{"compound": "rutile VO2", "system": "molybdenum substitutional on vanadium (Mo_V), 1 out of 8", "method": "r2SCAN", "density of states within about 0.4 eV of the Fermi energy [states/eV per atom]": 0.370, "spin polarization ratio near the Fermi energy [%]": 97.07, "total magnetization of the cell [Bohr magnetons]": 9, "highest spin magnetic moment among all atomic sites [Bohr magnetons]": 1.225}
{"compound": "Fe5Co3Pt2 intermetallic", "space_group": "No. 123", "system": "(101) surface plane, 10.8 Å thick layer", "method": "HSE06", "remark": "doubtful: it includes the strain energy of another functional's geometry", "E_surf [J/m2]": 2.32}
{"compound": "Y2CoSi2", "space_group": "C2/m", "system": "(010) surface, 4.1 Å film", "method": "SevenNet-0 (machine-learned potential)", "E_surf [J/m2]": 1.42}
{"compound": "zirconium zinc nitride Zr2ZnN", "space_group": "No. 166", "system": "(11-20) surface plane, 6.5 Å thick layer", "method": "HISS+SOC", "calculated band-gap energy [eV]": 0.00}
{"compound": "lanthanum ruthenium silicide La2RuSi", "space_group": "No. 160", "system": "(11-20) surface plane, 4.2 Å thick layer", "method": "r²SCAN+SOC", "density of states within about 0.2 eV of the Fermi energy [states/eV per atom]": 1.190}
{"compound": "VMo2C2", "space_group": "R-3m", "method": "r2SCAN", "formation energy per atom [eV atom⁻¹]": -0.30}
{"compound": "Rh6CuAl5 intermetallic", "space_group": "No. 65", "method": "PBEsol", "softest optical mode frequency at q = 0 (negative if unstable) [cm⁻¹]": 111.7}
{"compound": "ordered In0.2Al0.8Sb", "space_group": "No. 82", "system": "(100) surface plane, 9.8 Å thick layer", "method": "HISS+SOC", "calculated band-gap energy [eV]": 0.92}
{"compound": "Cs2RuF2Br4", "space_group": "No. 139", "method": "SevenNet-0 (machine-learned potential)", "remark": "doubtful: it relaxed to a cell whose proportions differ from the given one's by over 8%", "formation energy per atom [eV atom⁻¹]": -1.50}
{"compound": "LaAg4Al2 intermetallic", "space_group": "No. 139", "system": "(100) surface plane, 10.4 Å thick layer", "method": "r2SCAN", "remark": "doubtful", "density of states within about 0.2 eV of the Fermi energy [states/eV per atom]": 0.493}
{"compound": "barium titanium oxide BaTiO3", "space_group": "No. 6", "system": "neutral oxygen vacancy defect (VO) (next to 2 Ti), 30-atom supercell, referenced to the pure elements", "method": "r2SCAN", "remark": "doubtful: the cell, or its vacuum, may be too small for this result", "energy of formation [eV]": 5.95}
{"compound": "ω-Ti", "system": "(10-11) surface plane, 11.4 Å thick layer", "method": "LDA", "E_vac − EF [eV]": 3.90, "experiment": "Ti (P63/mmc): work function 4.17 eV (photoelectric)"}
{"compound": "RbGeF2Cl", "space_group": "No. 11", "system": "bromine substitutional on chlorine (BrCl), 1 out of 6", "method": "BEEF-vdW", "remark": "doubtful: it includes the strain energy of another functional's geometry", "ΔE_sub [eV]": 0.40}
{"compound": "ScHf2Pt2 intermetallic", "space_group": "No. 127", "system": "titanium substitutional on scandium (TiSc), 1 out of 6", "method": "HISS", "density of states within about 0.4 eV of the Fermi energy [states/eV per atom]": 0.546}
{"compound": "Ti9In3O2", "space_group": "P-3m1", "system": "neutral In-on-Ti antisite (13-fold site), 28-atom cell, from the pure elements", "method": "HSE06", "remark": "doubtful: it includes the strain energy of another functional's geometry", "energy of formation [eV]": 1.09}
{"compound": "IrPTe", "space_group": "Pca21", "system": "(010) surface, 6.1 Å film", "method": "SCAN+rVV10", "EA [eV]": 4.28}